r²SCAN+rVV10 gives NaY₂PaSe₆ (space group R3) a number of electrons in occupied 4d states per Y atom of 1.7, a number of electrons in occupied 6d states per Pa atom of 2.7, a number of electrons in occupied 5f states per Pa atom of 1.7, a protactinium 5f band centre (filled states only, valence band top at zero) of -0.68 eV, a number of electrons in occupied 4p states per Se atom of 4.6 and a selenium 4p band centre (filled states only, valence band top at zero) of -1.34 eV.